First-principles data

LDA run on orthorhombic PtPdSi2 (Pmc2_1, no. 26) (remark: doubtful: it includes the strain energy of another functional's geometry) finished: heat of formation = -0.64 eV atom⁻¹
PBEsol run on γ-CuI (F-43m), (110) surface, 10.6 Å film finished: electron affinity (EA) = 3.03 eV [measured: CuI (F-43m): electron affinity = 3 eV]
PBE+D3 run on LiCuCl2 (P3m1), (11-20) surface, 5.8 Å film finished: electron affinity (EA) = 2.87 eV
PBE run on monoclinic ScBN2 (C2/m, no. 12) finished: heat of formation = -1.08 eV atom⁻¹
PBEsol run on TaPtAl2 (Pmc21) finished: DOS near E_F (about ±0.2 eV) = 0.502 states/eV per atom
PBE run on (100)-oriented orthorhombic PdSe2 surface, 6.3 Å film finished: ⟨d_NN⟩ = 2.491 angstrom, geometric slab thickness excluding atomic radii = 4.821 angstrom, shortest interatomic distance = 2.461 angstrom
r2SCAN run on ilmenite-type ZnGeO3 (R-3) (remark: doubtful: it includes the strain energy of another functional's geometry) finished: heat of formation = -1.74 eV atom⁻¹
r2SCAN+D3(BJ) run on monoclinic ZnPS3 (C2/m, no. 12), freestanding sheet, 1 layer finished: electron affinity (EA) = 3.52 eV